{"formula": "In5Au2Sr", "sg": "Immm", "xc": "r²SCAN", "unscreened plasma frequency [eV]": 4.87, "rms electron group velocity at EF [×10⁵ m/s]": 8.33, "bulk resistivity × electron mean free path [×10⁻¹⁶ Ω m²]": 18.1, "minimum plasma frequency [eV]": 4.42, "largest intraband plasma frequency [eV]": 5.64, "figure of merit ρλ along the optimal transport axis [×10⁻¹⁶ Ω m²]": 13.8}
{"formula": "Rh3CoZr4", "sg": "Pm", "xc": "r²SCAN", "unscreened plasma frequency [eV]": 2.47, "rms electron group velocity at EF [×10⁵ m/s]": 2.97, "bulk resistivity × electron mean free path [×10⁻¹⁶ Ω m²]": 25.6, "minimum plasma frequency [eV]": 2.26, "largest intraband plasma frequency [eV]": 2.65, "figure of merit ρλ along the optimal transport axis [×10⁻¹⁶ Ω m²]": 22.8}
{"formula": "Ir2MnTa", "sg": "I4/mmm", "xc": "r²SCAN", "unscreened plasma frequency [eV]": 2.33, "rms electron group velocity at EF [×10⁵ m/s]": 3.54, "bulk resistivity × electron mean free path [×10⁻¹⁶ Ω m²]": 36.4, "minimum plasma frequency [eV]": 1.93, "largest intraband plasma frequency [eV]": 2.96, "figure of merit ρλ along the optimal transport axis [×10⁻¹⁶ Ω m²]": 22.4}
{"formula": "MnAgSrTe3", "sg": "P2_1/m", "xc": "r2SCAN+rVV10", "unscreened plasma frequency [eV]": 1.46, "rms electron group velocity at EF [×10⁵ m/s]": 2.19, "bulk resistivity × electron mean free path [×10⁻¹⁶ Ω m²]": 55.0, "minimum plasma frequency [eV]": 1.41, "largest intraband plasma frequency [eV]": 1.49, "figure of merit ρλ along the optimal transport axis [×10⁻¹⁶ Ω m²]": 49.6}
{"formula": "Zn8Rh4Ca", "sg": "I4/mmm", "xc": "r²SCAN", "unscreened plasma frequency [eV]": 5.44, "rms electron group velocity at EF [×10⁵ m/s]": 7.41, "bulk resistivity × electron mean free path [×10⁻¹⁶ Ω m²]": 12.9, "minimum plasma frequency [eV]": 3.93, "largest intraband plasma frequency [eV]": 6.06, "figure of merit ρλ along the optimal transport axis [×10⁻¹⁶ Ω m²]": 10.6}
{"formula": "AlRu2Si", "sg": "Fm-3m", "xc": "r²SCAN", "unscreened plasma frequency [eV]": 6.68, "rms electron group velocity at EF [×10⁵ m/s]": 7.30, "bulk resistivity × electron mean free path [×10⁻¹⁶ Ω m²]": 9.29}
{"formula": "Y5As4Te", "sg": "Immm", "xc": "r2SCAN+rVV10", "unscreened plasma frequency [eV]": 3.22, "rms electron group velocity at EF [×10⁵ m/s]": 7.41, "bulk resistivity × electron mean free path [×10⁻¹⁶ Ω m²]": 36.1, "minimum plasma frequency [eV]": 2.71, "largest intraband plasma frequency [eV]": 3.59, "figure of merit ρλ along the optimal transport axis [×10⁻¹⁶ Ω m²]": 29.5}
{"formula": "SnAuAg6", "sg": "Pmm2", "xc": "r²SCAN", "unscreened plasma frequency [eV]": 6.31, "rms electron group velocity at EF [×10⁵ m/s]": 10.2, "bulk resistivity × electron mean free path [×10⁻¹⁶ Ω m²]": 13.3, "minimum plasma frequency [eV]": 5.31, "largest intraband plasma frequency [eV]": 7.12, "figure of merit ρλ along the optimal transport axis [×10⁻¹⁶ Ω m²]": 10.9}
{"formula": "ZnAgSr", "sg": "P-6m2", "xc": "r²SCAN", "unscreened plasma frequency [eV]": 5.58, "rms electron group velocity at EF [×10⁵ m/s]": 7.30, "bulk resistivity × electron mean free path [×10⁻¹⁶ Ω m²]": 13.3, "minimum plasma frequency [eV]": 4.54, "largest intraband plasma frequency [eV]": 6.03, "figure of merit ρλ along the optimal transport axis [×10⁻¹⁶ Ω m²]": 12.0}
{"formula": "PuB2C", "sg": "R-3m", "xc": "r²SCAN", "unscreened plasma frequency [eV]": 1.74, "rms electron group velocity at EF [×10⁵ m/s]": 1.54, "bulk resistivity × electron mean free path [×10⁻¹⁶ Ω m²]": 32.3, "minimum plasma frequency [eV]": 1.37, "largest intraband plasma frequency [eV]": 1.90, "figure of merit ρλ along the optimal transport axis [×10⁻¹⁶ Ω m²]": 26.4}
{"formula": "AlLaCa2", "sg": "P4mm", "xc": "r²SCAN", "unscreened plasma frequency [eV]": 1.56, "rms electron group velocity at EF [×10⁵ m/s]": 2.69, "bulk resistivity × electron mean free path [×10⁻¹⁶ Ω m²]": 58.3, "minimum plasma frequency [eV]": 1.52, "largest intraband plasma frequency [eV]": 1.58, "figure of merit ρλ along the optimal transport axis [×10⁻¹⁶ Ω m²]": 57.4}
{"formula": "Fe3Co", "sg": "P-1", "xc": "r²SCAN", "unscreened plasma frequency [eV]": 5.86, "rms electron group velocity at EF [×10⁵ m/s]": 6.89, "bulk resistivity × electron mean free path [×10⁻¹⁶ Ω m²]": 12.1, "minimum plasma frequency [eV]": 5.71, "largest intraband plasma frequency [eV]": 5.97, "figure of merit ρλ along the optimal transport axis [×10⁻¹⁶ Ω m²]": 11.5}
{"formula": "MoTiN", "sg": "P4/nmm", "xc": "r²SCAN", "unscreened plasma frequency [eV]": 4.84, "rms electron group velocity at EF [×10⁵ m/s]": 4.52, "bulk resistivity × electron mean free path [×10⁻¹⁶ Ω m²]": 10.4, "minimum plasma frequency [eV]": 4.73, "largest intraband plasma frequency [eV]": 5.06, "figure of merit ρλ along the optimal transport axis [×10⁻¹⁶ Ω m²]": 9.06}
{"formula": "Ba4Sc3O10", "sg": "I4/mmm", "xc": "r²SCAN", "unscreened plasma frequency [eV]": 1.56, "rms electron group velocity at EF [×10⁵ m/s]": 1.49, "bulk resistivity × electron mean free path [×10⁻¹⁶ Ω m²]": 32.4, "minimum plasma frequency [eV]": 1.29, "largest intraband plasma frequency [eV]": 1.68, "figure of merit ρλ along the optimal transport axis [×10⁻¹⁶ Ω m²]": 28.3}
{"formula": "CoSc3C4", "sg": "Immm", "xc": "r²SCAN", "unscreened plasma frequency [eV]": 2.32, "rms electron group velocity at EF [×10⁵ m/s]": 2.92, "bulk resistivity × electron mean free path [×10⁻¹⁶ Ω m²]": 29.7, "minimum plasma frequency [eV]": 1.31, "largest intraband plasma frequency [eV]": 2.71, "figure of merit ρλ along the optimal transport axis [×10⁻¹⁶ Ω m²]": 19.4}
{"formula": "Y8BSe4S3", "sg": "R-3m", "xc": "r²SCAN", "unscreened plasma frequency [eV]": 2.76, "rms electron group velocity at EF [×10⁵ m/s]": 4.72, "bulk resistivity × electron mean free path [×10⁻¹⁶ Ω m²]": 33.7, "minimum plasma frequency [eV]": 2.29, "largest intraband plasma frequency [eV]": 2.96, "figure of merit ρλ along the optimal transport axis [×10⁻¹⁶ Ω m²]": 30.0}